Computed values

Zr_Te (site 1 of 3) in alpha-As2Te3 (space group C2/m) (on 1 of 18 sublattice sites) was studied in rVV10 (remark: doubtful), where its substitution energy equals -0.02 eV. Within DFT (LDA), P substituting for N in YZr4N4 (space group I4/m) (1 in 16) (remark: doubtful: it includes the strain energy of another functional's geometry) is found to have a substitution energy of 3.15 eV. Within DFT-PBEsol, Ge_Si (site 2 of 3) in Ir3RuY2Si4 (space group P-4m2) (on 1 of 16 sublattice sites) is found to have a substitution energy of 0.71 eV. Within optB86b-vdW, Sb_Ge (site 2 of 5) in Sn2Ge5 (space group P-1) (on 1 of 20 sublattice sites) (remark: doubtful: it includes the strain energy of another functional's geometry) is found to have a substitution energy of 0.42 eV. Au_Ir in CsCl-type AlIr (on 1 of 16 sublattice sites) was studied in DFT-PBEsol, where its substitution energy equals 2.08 eV. Within BLYP, In substituting for Al (4-fold site) in CaPtAl4 (space group P21/m) (1 in 16) (remark: doubtful: it includes the strain energy of another functional's geometry) is found to have a substitution energy of 1.00 eV. Sb_Sn in HgSn2PbTe4 (space group Pmmm) (on 1 of 8 sublattice sites) was studied in PET-OMat-S (machine-learned potential), where its substitution energy equals 0.44 eV. Ag_Zn in ZnCdTe2 (space group P3m1) (on 1 of 9 sublattice sites) was studied in SevenNet-l3i5 (machine-learned potential), where its substitution energy equals 0.75 eV. Within vdW-DF2, Ga_Al in AlPtFeHf (space group F-43m) (on 1 of 8 sublattice sites) (remark: doubtful: it includes the strain energy of another functional's geometry) is found to have a substitution energy of 0.95 eV. Cd substituting for Ag in Sc2AgAl2 (space group P4/mbm) (1 in 6) was studied in DFT (r2SCAN), where its substitution energy equals -0.06 eV. Within DFT-PBEsol, Au_Ag in GaAgTe2 (space group I-42d) (on 1 of 8 sublattice sites) is found to have a substitution energy of 0.21 eV. Within r2SCAN+SOC, C substituting for N (next to 2 Ga, 3 Sc and 1 Y) in Y3Sc2GaN6 (space group Cm) (1 in 18) (remark: doubtful: it includes the strain energy of another functional's geometry) is found to have a substitution energy of 3.17 eV.